## ordered Hf0.5Zr0.5O2 (space group Pc, monoclinic), Ta_{Hf}-Ga_{Hf}, ordered alloy, ground-state structure in each charge state
DD-r²SCAN results
remark: the supercell may bias an open shell's anisotropy; not checked against measurements
sensitivity of the defect formation energy to biaxial tensile strain in the (001) plane, charge state -1, electron chemical potential at the VBM: 36 meV/%
strain coefficient of the formation energy for uniaxial stress along [100], tension positive, charge state q = -1, E_F = VBM: 13 meV/%

## wurtzite GaN (space group P63mc), Fe on Ga's site next to interstitial Be, charge +2, spin 5/2, about Cs symmetry, nucleus: N with 3 Ga at 1.94 to 1.96 Å and 1 Fe at 1.96 Å, 1.96 Å from the atom with the most spin
DD-PBE0 on HSE06 geometries results
¹⁴N Fermi contact hyperfine constant: 5.16 MHz
nitrogen-14 anisotropic hyperfine parameter (A∥ − a)/2: 0.99 MHz
quadrupolar coupling constant C_Q for nitrogen-14: -0.53 MHz
∫(ρ↑ − ρ↓) dV over the atom's Voronoi cell: 0.189 electrons

## ordered Mg0.5Zn0.5Se (space group P-4m2, tetragonal), Cu_{Zn} defect, ordered phase of the alloy
HSE06 results
d_NN(Cu–Se) at q = +1: 2.40 Å
magnitude of the Cu displacement from its lattice site for defect charge +1: 0.03 Å
d_NN(Cu–Se) at q = 0: 2.43 Å
magnitude of the Cu displacement from its lattice site for defect charge 0: 0.03 Å
d_NN(Cu–Se) at q = -1: 2.45 Å
magnitude of the Cu displacement from its lattice site for defect charge -1: 0.01 Å

## an extra K atom in amorphous W50Si20N30, relaxed from the largest voids, mean over sites
PBEsol on r²SCAN geometries results
remark: the same calculation in r2SCAN missed its lab check; a learned potential made the glass; other atoms move most in some hops; single hops understate the barrier to diffusion
minimum migration energy for one hop: 2.50 eV
saddle-point energy of the lowest-barrier hop relative to bulk K: 5.16 eV

## palladium monosilicide (space group Pnma, orthorhombic), off-center Cl on the Pd site
RPBE results
remark: not checked against measurements; a lower pair with a displaced host atom isn't counted; only metastable, as the same atoms are lower as a pair
defect formation energy relative to the lowest-energy Cl site at the Pd-rich limit where a native defect becomes spontaneous: 2.19 eV
E_f − E_f,min for Cl sites at mid-range chemical potentials: 0.84 eV

## AlN(10-10) passivated with one NH2 group on every outermost Al and one H atom on every outermost N, band of the Al-N stretch of NH bonded to Al and Hf (one mode per cell) at the reacting site after the step N-H* + Hf(NMe2)4 → N-Hf(NMe2)3* + HNMe2, 0.9 nm² supercell
r²SCAN+rVV10 results
remark: noisy force constants; the product may have lower forms
Cartesian interatomic force constant along the bond: 15.7 eV/Å²
relative contribution of the named vibration to the band: 55 %

## α-aluminium oxide, As_{O} defect, total spin moment of 0 μB in the +3 charge state and 1 μB in the +2 charge state, with a metastable structure in the +2 charge state
r²SCAN results
remark: it has rearranged away from the named sites; one charge is never the lowest (negative U); from an extrapolated curve; such barriers missed their lab check, and real ones can be far lower
classical activation energy for electron capture at charge +3, from the CC diagram: 0.55 eV

## perovskite-phase SrZrO3 with Na occupying 1 of the Sr sites and F occupying 1 of the O sites in 8 formula units, lowest-energy config. found, stress = 0, SG Pm, pseudocubic a ≤ b ≤ c, single domain, 0 K, const. strain
PBEsol results
remark: not checked against measurements; the cell is polar, so this may be a frozen ferroelectric's response; its force constants are noisier than usual
induced polarization along the a axis at 1 MV/cm for the softer field polarity: 3.19 μC cm⁻²
stored energy density at 1 MV/cm along a (softer field polarity): 1.60 J/cm³

## Ga-Zn-O in the amorphous phase (Ga:Zn at. ratio 1:5), Zn atom (bonded to 4 O; 3.51 Å from the defect) at an O vacancy holding two H (charge 0; as two H on metals; the missing O was bonded to 4 Zn; nearest metals Zn at 1.6 Å, Zn at 2.1 Å, Zn at 2.1 Å, Zn at 2.7 Å and Zn at 3.5 Å)
r²SCAN results
remark: such values missed their lab check; a learned potential made the glass; includes a lasting rearrangement of the glass
⁶⁷Zn quadrupolar coupling constant C_Q: 18.3 MHz
quadrupolar asymmetry parameter η_Q: 0.83

## bare Si0.5Ge0.5(100), with buckled dimers (p(2×2)), I atom (bonded to Si, and to Si of the surface) of intact adsorbed SiH2I2, coverage 0.82 per nm²
PBEsol ΔSCF on r²SCAN+rVV10 geometries results
remark: not checked against measurements; one random arrangement of the alloy; at best metastable, as a reacted form is lower
I 3d5/2 binding energy minus that of I bonded to Si in gaseous SiH2I2: -0.91 eV

## Mn at the coherent Ir(111)/Ru(0001) interface, interfacial solute density of one atom per 0.77 nm², 1:1 surface cells in coincidence at 0°, ruthenium layer strained by 0.5% and 0.5%
PBEsol results
remark: not checked against measurements; an idealized interface, with no sites tried inside the Ru
E_seg at the most favorable segregation site, relative to a substitutional site in bulk Ir (negative if bound): 0.05 eV

## zinc-blende-type ZnO alloyed with Li and Y at cation fractions of 8.33% and 8.33%, respectively, 0 GPa, Zn40Li4Y4O48 quasirandom supercell, single configuration
HSE06 on r²SCAN+rVV10 geometries results
remark: not checked against measurements
total energy relative to the wurtzite structure: 23.1 meV per formula unit

## wurtzite zinc(II) oxide, Au_{Zn} defect, net magnetization 0 μB (q = +1), 1 μB (q = 0)
r²SCAN results
remark: this method missed its lab check
trap level E_t − E_v (0/1+): 0.05 eV
trap depth E_c − E_t (0/1+): 1.20 eV

## dissociation of adsorbed CH3CH2OH into adsorbed CH2CH2OH and H on the Ir(111) surface precovered with 1.9 MeCp ligands per nm², 1.61 nm² surface supercell
RPBE//rev-vdW-DF2 results
remark: not checked against measurements
energy change of the surface reaction, each species adsorbed on its own: 0.23 eV

## indium(III) phosphide (space group F-43m, cubic), B substituting for In at the (111) coherent twin boundary, rotation twin boundary, defect charge 0, with respect to the same defect in the bulk
PBEsol on rescaled r²SCAN geometries (VASP) results
remark: not checked against measurements; a relaxation didn't converge
relative defect energy ΔE at a hexagonal (h) site 1.3 Å from the fault mid-plane towards the anion-polar face: 0.046 eV
site energy at 2.1 Å from the fault center toward the cation face (cubic stacking): -0.024 eV

## addition reaction OsO4 + N2H4 → OsO3(NH2NH)(OH) in the gas phase
ωB97X-D3(BJ) results
remark: a species has a lower, rearranged form
internuclear distance R(H-N) of the ruptured bond in the reaction product: 3.20 Å
residual H···N Mayer bond order in the product after cleavage of that bond: 0.00
interatomic distance R(Os-N) of the newly created bond in the product: 1.93 Å
Mayer bond order (MBO) of the newly formed Os–N bond in the product: 1.17
interatomic distance R(H-O) of the newly created bond in the product: 0.97 Å
Mayer bond order (MBO) of the newly formed H–O bond in the product: 0.96

## reaction Rh(Cp)* → Rh* + (Cp)* on Rh(100)
optB88-vdW//rev-vdW-DF2 results
remark: the same calculation in rev-vdW-DF2 missed its lab check
intrinsic activation energy of the surface step, from the adsorbed reactant: 0.69 eV

## thermal ALD cycle Mo(CH2CHCHCH2)3/purge/O2/purge/CH3OH/purge for Mo growth on Mo(110), doses: 10 Pa for 2 s then 100 Pa for 10 s then 100 Pa for 10 s, with 5 s purges
a mean-field microkinetic model on rev-vdW-DF2 (worse than guessing on published processes) results
remark: this model missed its lab check; the precursor already loosens a ligand as it lands; the model has no sink for the precursor's carbon, so any that stays limits growth; saturation is unsure, as dense layers rebuild the surface; self-limited growth
net Mo growth per cycle at 400 °C: 0.19 atoms/nm²

## amorphous In-Ga-Zn oxide (In:Ga:Zn = 2:1:1), In atom (bonded to 5 O; to 6 O without the defect; 3.56 Å from the defect) at an O vacancy holding two H (charge 0; as two H on metals; the missing O was bonded to 1 In, 2 Ga and 1 Zn; nearest metals Ga at 1.7 Å, Zn at 1.8 Å, In at 2.2 Å, Ga at 3.1 Å and In at 3.7 Å)
r²SCAN results
remark: not checked against measurements; a learned potential made the glass; with the core hole its sign may differ
In 1s XPS binding energy shift (initial-state approximation) referenced to the mean of all In sites in the defect-free film: 0.22 eV
initial-state In 1s core-level binding energy shift relative to the same atom in the defect-free structure: 0.00 eV

## amorphous InGaZnO_x (In/Ga/Zn molar ratio 4/2/3), In atom (with a share of the trapped electrons; neighbours O at 2.09, 2.10 and 2.15 Å; nearest metal In at 2.88 Å; 1.86 Å from the defect) at an O vacancy with one H 2.8 Å away (charge -1; as H on metal; the missing O was bonded to 3 In; the metals nearest to the vacant site are In at 1.9 Å, In at 2.0 Å, In at 2.5 Å, In at 3.1 Å and In at 3.2 Å)
HSE06 on r²SCAN geometries results
remark: such values missed their lab check, which had only other elements; a learned potential made the glass; metals trap two of the electrons, and in HSE06 such forms are almost never as stable as charge +1
¹¹⁵In NQCC (C_Q): -201 MHz
quadrupolar asymmetry parameter η_Q: 0.65

## amorphous InGaZnO_x (In/Ga/Zn molar ratio 1/4/1), Ga atom (bonded to 4 O; 3.63 Å from the defect) at an O vacancy (charge 0; the missing O was bonded to 3 Ga; nearest metals Ga at 1.5 Å, Ga at 1.7 Å, Ga at 2.5 Å, Ga at 3.3 Å and Ga at 3.5 Å)
LAK on r²SCAN geometries results
remark: such values missed their lab check; a learned potential made the glass
gallium-71 quadrupolar coupling C_Q: 11.2 MHz

## Ga-Zn-O in the amorphous phase (Ga:Zn at. ratio 2:1), O atom (bonded to 2 Ga and 2 Zn; 3.05 Å from the defect) at interstitial H (charge -1; as a hydroxyl; nearest metals Ga at 2.3 Å, Zn at 2.4 Å, Ga at 2.5 Å, Ga at 2.5 Å and Zn at 2.7 Å)
r²SCAN results
remark: not checked against measurements; a learned potential made the glass; metals trap two of the electrons; includes a lasting rearrangement of the glass; without the cell's charged background, about 0.2 eV higher per unit of positive charge; with the core hole its sign may differ
O 1s XPS binding energy shift (initial-state approximation) referenced to the mean of all O sites in the defect-free film: 0.49 eV
initial-state O 1s core-level binding energy shift relative to the same atom in the defect-free structure: 0.21 eV

## Mn substituting for Al at the coincidence interface of RuAl(110) with N-terminated TiN(111), one solute atom per 1.64 nm², matched at 13:21 surface cells, rotated by 11.3°, TiN strained by 1.7% and -1.2%
PBEsol results
remark: not checked against measurements; an idealized interface, with no sites tried inside the TiN
lowest segregation energy, referenced to a substitutional site in bulk RuAl (negative values favour segregation): 0.04 eV

## corundum-type gallia, Ir_{Ga} defect
G0W0 from r²SCAN + r²SCAN relaxation energies results
remark: spin-orbit coupling matters here, and is left out; less sure for a partly filled d or f shell; the host's gap may be too narrow; not converged with the cell's size; not checked against measurements
trap level E_t − E_v (0/1+): 2.69 eV
experiment: Ga2O3 (C2/m): defect level below the conduction band = 2.25 eV (single crystal, for Ir, deep donor, Ir3+/Ir4+, Ga(II) site, optical threshold, photoinduced IR absorption)